First-principles data

Calculations on Ag2CdSiTe2Se2 in C2, #5 with G₀W₀@r²SCAN (with r²SCAN's spin-orbit coupling added) yield a calculated least direct gap by G0W0 with spin-orbit coupling of 1.31 eV and a calculated excess of the least direct gap over the band gap by G0W0 with spin-orbit coupling of 0.00 eV.
Calculations on the (100) face of Sr2CuPaO6 in P21/c, #14 with r2SCAN meta-GGA yield a surface energy of 1.1 J/m².
With r²SCAN+U, we obtain for Sr5Ni8Co10O36 in P-1, #2 a shear modulus of 57 GPa and a Young's modulus of 145 GPa.
Calculations on GaSiAs in Cmc21, #36 with r²SCAN+rVV10 yield a shear modulus of 53 GPa and a Young's modulus of 130 GPa.
With r2SCAN meta-GGA, we obtain for PaGa3 in P63/mmc, #194 a formation energy of -0.4 eV per atom.
Calculations on epsilon-Zn(OH)2 with r²SCAN+rVV10 yield a net magnetic moment of 0.0 μB per atom.
Calculations on AuGaO2 in R-3m, #166 with HSEsol yield a net magnetic moment of 0.0 μB per atom.
With r2SCAN meta-GGA, we obtain for ThNiRhGa2 in P4/nmm, #129 a net magnetic moment of 0.0 μB per atom.
Calculations on Li47TcO23N in Pm, #6 with r2SCAN meta-GGA yield a largest atomic moment of 2.38 μB and a lead of parallel spins over the best other order of -7 meV per magnetic atom.
With band alignment in G0W0 (on r²SCAN's bands), we obtain for the (100) face of Bi(TeO3)I in P21/c, #14 an ionisation energy by G0W0 of 7.56 eV and an electron affinity by G0W0 at the most stable face of 3.61 eV.
Calculations on TaN in Pm with r²SCAN, harmonic yield a lowest optical phonon at Γ (negative if imaginary) by r2SCAN of 96 cm⁻¹, a highest phonon at Γ without the LO shift by r2SCAN of 733 cm⁻¹, a lowest phonon among the waves that double the cell (negative if imaginary) by r2SCAN of 52 cm⁻¹, a most imaginary phonon (negative, or 0 if there is none) by r2SCAN of 0 cm⁻¹, a top of the phonon spectrum by r2SCAN of 746 cm⁻¹ and a mean phonon frequency by r2SCAN of 391 cm⁻¹.
With r2SCAN meta-GGA, we obtain for Hf6N in R-3, #148 a formation energy of -0.6 eV per atom.
Calculations on RuTeSe in P213 with DD-r²SCANH with spin-orbit coupling yield an excess of the least direct gap over the band gap by DD-r2SCANH of 0.20 eV.
Calculations on CaBi2O5 in Pbca, #61 with r2SCAN meta-GGA yield a formation energy of -1.7 eV per atom.
With G₀W₀@r²SCAN (with r²SCAN's spin-orbit coupling added), we obtain for NbCl5 in C2/m a calculated least direct gap by G0W0 with spin-orbit coupling of 4.22 eV and a calculated excess of the least direct gap over the band gap by G0W0 with spin-orbit coupling of 0.03 eV.
With r2SCAN meta-GGA, we obtain for the (11-22) surface of TbNi4B in P6/mmm (no spin) a work function of 4.0 eV.